[rev-vdW-DF2 on r2SCAN+rVV10 geometries] non-crystalline Al2SiO5, reaction Al-O + H2 → Al-H + H-O of one molecule with one Al-O bond, at one 1.74 Å bond picked as typical, with the attacked Al bonded to 4 O, and the leaving O to 3 Al at angles of 100° and 129° to the bond (remark: not checked against measurements; a learned potential made the glass; the search is unsure in glasses with a metal): energy of the molecule beside the bond before it reacts (relative to the free gas and the empty glass) = 1.19 eV
[r2SCAN on r2SCAN+rVV10 geometries] non-crystalline GeSe2, reaction Ge-Se + HBr → Ge-Br + H-Se of one molecule with one Ge-Se bond, at one 2.65 Å bond picked as typical, with the attacked Ge bonded to 3 Se, and the leaving Se to 3 Ge at angles of 97° and 105° to the bond (remark: not checked against measurements; a learned potential made the glass): energy of the molecule beside the bond before it reacts (relative to the free gas and the empty glass) = 0.38 eV